First-principles data

Compound; System; Theory; Remark; Result
the aqueous cleavage of the B-O bond of B(OH)2-OSi(OH)3 (a cluster model of borosilicate glass) by H3PO4; 6 further explicit waters, etchant at 1 mol/L, associative path; LC-ωPBE-D3(BJ)/SMD//B3LYP-D4; "this method missed its lab check; the change with temperature is unreliable"; "log10 of the Eyring rate constant per bond (s⁻¹) at 80 °C and 1 M etchant 2.4; log10 of the Eyring rate constant per bond (s⁻¹) at 160 °C and 1 M etchant 2.3"
Si(CH₃)₂-O Si-O bond of the ring Si(CH₃)₂O(SiH₂O) (a low-k organosilicate cluster model) cleaved by OH⁻ in water; 3 additional explicit water molecules, 1 M etchant, direct pathway without adduct formation; PBE0-D3(BJ)/SMD//B3LYP-D4; "this method missed its lab check; the change with temperature is unreliable"; log10 of the Eyring rate constant per bond (s⁻¹) at 80 °C and 1 M etchant 5.5
SiH(SiH₃)(OH)-SiH₃ + ClO⁻ reaction in water (Si–Si bond oxidation, silicon cluster model); +3 explicit H2O, 1 M etchant, 1-step oxidation; DLPNO-CCSD(T)/CBS//B3LYP-D4 plus ωB97M-V/SMD solvation; "this method missed its lab check; the change with temperature is unreliable; only the oxidant's O transfer was searched, and its Cl transfer may be much faster"; log10 of the Eyring rate constant per bond (s⁻¹) at 80 °C and 1 M etchant 5.0
the aqueous cleavage of the Si-Ge bond of Si(GeH3)(OH)2-GeH3 (a cluster model of SiGe) by water; 3 further explicit waters, in pure water, associative path; LC-ωPBE-D3(BJ)/SMD//B3LYP-D4; "this method missed its lab check; the change with temperature is unreliable; ωB97M-V's barriers for Ge and SiGe are far above those from measured etch rates"; "log10 of the reaction rate per bond in 1/s from the Eyring equation for pure water at 80 °C -1.1; log10 of the reaction rate per bond in 1/s from the Eyring equation for pure water at 160 °C 0.0"